DFT results

Q: What does B3LYP-D4/C-PCM give for the intermediate in the aqueous cleavage of the Si-N bond of Si(OH)3-N(SiH3)2 (a cluster model of silicon nitride) by water (helped by NH4⁺) (3 further explicit waters, etchant at 1 mol/L, associative path; at this point: adduct)?
A: The length of the Si–N bond to the leaving group is 1.986 Å.

Q: What does B3LYP-D4/C-PCM give for the second intermediate in the aqueous cleavage of the Si-N bond of SiF3-NHSiH3 (a cluster model of silicon nitride) by HF with HCl (3 further explicit waters, etchant at 1 mol/L, its parts already together, associative path; at this point: adduct)?
A: The length of the Si–N bond to the leaving group is 1.926 Å.